Computed values

HSE06-D3(BJ)//r²SCAN+rVV10 gives the etch step (*Si)2(*SiCl)SiCl + Br2(g) → (*Si)2SiBrCl + *SiBrCl (Br2 breaking the Si-Si dimer bond) on Si(100)-(2×1), with one Cl on each dimer atom (1.18 nm² cell) (remark: a ligand bridges two atoms, which the equation doesn't show; its k-points omit Γ, so the gap may be too wide) a calculated thin-slab band gap including surface states with the products adsorbed of 1.88 eV.